DFT results

According to transition-state theory on r2SCAN+rVV10, the reaction O-H* + Hf(NMe2)4 → O-Hf(NMe2)3* + HNMe2 (Hf(NMe2)4 = tetrakis(dimethylamido)hafnium) at a full inhibitor layer of ethanol (bound by EtOH + OH* → C2H5O* + H2O; 5.9 per nm²) on amorphous HfO2 film surface with an areal OH density of 6.7/nm² (1.19 nm² supercell, gas pressure 10 Pa) (remark: not checked against measurements; a lower path may exist; from a constrained structure, not a true saddle; one patch of a glass that a learned potential made; with estimated vibrations) has a log10 of the prefactor of the reaction from the adsorbed state in s⁻¹ at 250 °C of 9.9 and a log10(k/s⁻¹) from the adsorbed state at 250 °C of -29.7.
According to transition-state theory on r2SCAN+rVV10, the reaction RuO4 → RuO3* + O* at a full inhibitor layer of butylphosphonic acid (bound by BuPO3H2 → PC4H10O3* + ½ H2; 5.7 per nm²), less one molecule per cell, on Ru (0001), bare (1.57 nm² supercell, gas pressure 10 Pa) (remark: not checked against measurements; from a constrained structure, not a true saddle; other bonds change too; the adsorbed precursor is ionized, so this holds only at about one per cell; the rate leaves out the wait in a deeper state, so may be far too fast; the reference layer relaxed to a lower form; the top may be a constrained point on the way into the layer; with estimated vibrations) has a log10 of the prefactor of the reaction from the adsorbed state in s⁻¹ at 250 °C of 11.7 and a log10(k/s⁻¹) from the adsorbed state at 250 °C of 11.9.
At the transition-state theory on r2SCAN+rVV10 level, the reaction SiPh(OMe)3 → SiPh(OMe)2* + OMe* (SiPh(OMe)3 = trimethoxy(phenyl)silane) on W (110), bare (1.13 nm² supercell, gas pressure 10 Pa) (remark: this method missed its lab check on sticking probabilities; crowded by its periodic images) shows a log10 of the prefactor of the reaction from the adsorbed state in s⁻¹ at 250 °C of 13.3 and a log10(k/s⁻¹) from the adsorbed state at 250 °C of 7.9.
At the transition-state theory on r2SCAN+rVV10 level, the reaction O-H* + Ru(dmbd)(CO)3 → O-Ru(CO)3(dmbd·H)* (Ru(dmbd)(CO)3 = tricarbonyl(2,3-dimethylbutadiene)ruthenium) at a full inhibitor layer of butylphosphonic acid (bound by BuPO3H2 + OH* → PC4H10O3* + H2O; 3.4 per nm²), less one molecule per cell, on amorphous SiO2 film surface with an areal OH density of 4.1/nm² (1.45 nm² supercell, gas pressure 10 Pa) (remark: not checked against measurements; an unconfirmed saddle; one patch of a glass that a learned potential made; the slab has a lower form; with estimated vibrations) shows a log10 of the prefactor of the reaction from the adsorbed state in s⁻¹ at 250 °C of 13.7 and a log10(k/s⁻¹) from the adsorbed state at 250 °C of -4.2.
According to transition-state theory on r2SCAN+rVV10, the reaction [O]* + Mo(CO)6 → [O]Mo(CO)5* + CO at a full inhibitor layer of butanoic acid (bound by nPrCOOH → C4H7O* + O* + ½ H2; 3.9 per nm²), less one molecule per cell, on bare Mo(110) (1.54 nm² cell, gas at 10 Pa) (remark: not checked against measurements; from a constrained structure, not a true saddle; with estimated vibrations) has a log10 of the prefactor of the reaction from the adsorbed state in s⁻¹ at 250 °C of 13.1 and a log10(k/s⁻¹) from the adsorbed state at 250 °C of 3.4.
According to transition-state theory on r2SCAN+rVV10, the reaction [C6H5S]* + Mo(CO)6 → [C6H5S]Mo(CO)5* + CO at a full inhibitor layer of benzenethiol (bound by PhSH + NH2* → C6H5S* + NH3; 3.4 per nm²), less one molecule per cell, on a-Si3N4 surface bearing 4.3 NH2 groups and 4.3 NH groups per nm² (1.16 nm² supercell, gas pressure 10 Pa) (remark: not checked against measurements; from a constrained structure, not a true saddle; its edge-sharing tetrahedra may be unusually reactive; one patch of a glass that a learned potential made; the slab has a lower form; with estimated vibrations) has a log10 of the prefactor of the reaction from the adsorbed state in s⁻¹ at 250 °C of 11.8 and a log10(k/s⁻¹) from the adsorbed state at 250 °C of -9.4.
According to transition-state theory on r2SCAN+rVV10, the reaction Ru(tmm)(CO)3 → Ru(tmm)(CO)2* + CO (Ru(tmm)(CO)3 = tricarbonyl(trimethylenemethane)ruthenium) at a full inhibitor layer of butylphosphonic acid (bound by BuPO3H2 + OH* → PC4H10O3* + H2O; 5.4 per nm²), less one molecule per cell, on amorphous Al2O3 film surface with an areal OH density of 7.2/nm² (1.11 nm² supercell, gas pressure 10 Pa) (remark: not checked against measurements; a structure isn't fully relaxed; from a constrained structure, not a true saddle; one patch of a glass that a learned potential made; other bonds change too; the reference layer relaxed to a lower form; the slab has a lower form; with estimated vibrations) has a log10 of the prefactor of the reaction from the adsorbed state in s⁻¹ at 250 °C of 13.4 and a log10(k/s⁻¹) from the adsorbed state at 250 °C of -47.6.
At the transition-state theory on r2SCAN+rVV10 level, the reaction Ru(PhEt)(Et-chd) → Ru(PhEt)* + Et-chd* (Ru(PhEt)(Et-chd) = (1-ethyl-1,4-cyclohexadiene)(ethylbenzene)ruthenium) at a full inhibitor layer of butanal (bound by butanal → C4H7O* + ½ H2; 5.6 per nm²), less one molecule per cell, on pristine TiN(100) (1.78 nm² supercell, gas pressure 10 Pa) (remark: not checked against measurements; a structure isn't fully relaxed; from a constrained structure, not a true saddle; with estimated vibrations) shows a log10 of the prefactor of the reaction from the adsorbed state in s⁻¹ at 250 °C of 13.9 and a log10(k/s⁻¹) from the adsorbed state at 250 °C of -33.9.